First-principles data

Compound & Symmetry & Method & Result \\
\hline
monoclinic Na2CuMnS4 & C2, No. 5 & r2SCAN & J_s 0.14 T; Fermi-level spin polarization 100 % \\
monoclinic Sc2Ga2Al3 & C2/m, No. 12 & r2SCAN & reflectivity at 450 nm 54 %; reflectivity at 550 nm 55 %; reflectivity at 633 nm 54 %; reflectivity at 650 nm 55 % \\
YBi2S4Cl & C2/m & r2SCAN shifted to the HSE06 gap with spin–orbit coupling & theoretical energy difference ΔE (absorption onset minus band gap) 0.41 eV; E_onset (direct absorption, α = 10/μm) 2.72 eV; direct absorption coefficient at 589 nm 0.00 per μm; ideal solar cell efficiency for a 0.5 μm thick absorber with direct absorption only 12.4 % \\
monoclinic K3PmTb2Te6 & C2/m, No. 12 & r2SCAN+rVV10 & atomic volume 35.5 Å³/atom \\